{"compound": "MgSiO3", "space_group": "Cmcm", "system": "on the lattice of MgGeO3", "method": "r2SCAN meta-GGA", "mean distance to the nearest neighbour [Å]": 1.893, "mean distance from the Si site to its 6 nearest neighbours [Å]": 1.853}
{"compound": "AgRbSe", "space_group": "P63/mmc", "system": "at the lattice parameters of KAgSe", "method": "HSE06 hybrid DFT", "mean distance to the nearest neighbour [Å]": 2.924, "mean distance from the Rb site to its 12 nearest neighbours [Å]": 3.520}
{"compound": "V2MoC2", "space_group": "R-3m", "system": "at the lattice parameters of ZrV2C2", "method": "r2SCAN meta-GGA", "mean distance to the nearest neighbour [Å]": 2.072, "mean distance from the Mo site to its 6 nearest neighbours [Å]": 2.248}
{"compound": "AgCaSeI", "space_group": "R-3m", "system": "at the lattice parameters of CaAgTeI", "method": "HSE06+D3", "mean distance to the nearest neighbour [Å]": 2.902, "mean distance from the Se site to its 7 nearest neighbours [Å]": 2.903}
{"compound": "Zn2CuPd", "space_group": "Fm-3m", "system": "at the lattice parameters of PdCuAl2", "method": "r2SCAN meta-GGA", "mean distance to the nearest neighbour [Å]": 2.604, "mean distance from the Zn site to its 8 nearest neighbours [Å]": 2.604}
{"compound": "NbTiC2", "space_group": "Pmm2", "system": "at the lattice parameters of WNbC2", "method": "r2SCAN meta-GGA", "mean distance to the nearest neighbour [Å]": 2.229, "mean distance from the Ti site to its 6 nearest neighbours [Å]": 2.234}
{"compound": "Ca3SrGe2O8", "space_group": "Pm", "system": "at the lattice parameters of SrCa3Sn2O8", "method": "HSE06 hybrid DFT", "mean distance to the nearest neighbour [Å]": 2.080, "mean distance from the Ge site to its 6 nearest neighbours [Å]": 2.019}
{"compound": "Ir2EuGe2", "space_group": "I4/mmm", "system": "at the lattice parameters of CaIr2Ge2", "method": "DFT (PBEsol)", "mean distance to the nearest neighbour [Å]": 2.596, "mean distance from the Eu site to its 16 nearest neighbours [Å]": 3.248}